[DFT-PBEsol] Co in Fm-3m, adsorbed atomic H on the (111) surface, unreconstructed, with the B step (close-packed, with a triangular microfacet), on the vicinal (332) surface with terraces 11.3 Å wide, one H per 7.3 Å of step, with H in the terrace's middle, in an hcp hollow, bonded to 3 Co of the terrace (remark: not checked against measurements): energy relative to the most stable terrace site = 0.03 eV
[r²SCAN+rVV10 on rescaled PBEsol geometries] cubic aluminum (Al) in Fm-3m, atomic H adsorbate on the (111)-oriented surface, vicinal (332) face without reconstruction, 13.1 Å terraces separated by close-packed B ledges (triangular microfacets), one H per 8.5 Å of ledge, occupying an hcp hollow at the centre of the terrace and bonding to 3 terrace Al (remark: not checked against measurements): energy relative to the most stable terrace site = 0.19 eV
[RPBE on rescaled PBEsol geometries] hexagonal ruthenium (Ru) in P6_3/mmc, atomic B adsorbate on the (0001)-oriented surface, A step (close-packed, square microfacet) on (01-19), unreconstructed, terraces averaging 10.5 Å between alternating A and B steps, 1 B/8.1 Å of step at the step, B–Ru coordination 2 (foot) + 2 (edge) (remark: not checked against measurements): energy relative to the most stable terrace site = -0.71 eV
[RPBE on rescaled PBEsol geometries] cubic rhodium (Rh) in Fm-3m, atomic N adsorbate on the (111)-oriented surface, unreconstructed vicinal (332), close-packed B-type steps (triangular microfacet), terrace width 12.3 Å, one N per 8.0 Å of step length, N in an fcc site at the step, bound to 2 step-edge and 1 terrace Rh (remark: not checked against measurements; a single point with large forces left, so relaxing it would change the energy): energy relative to the most stable terrace site = 0.06 eV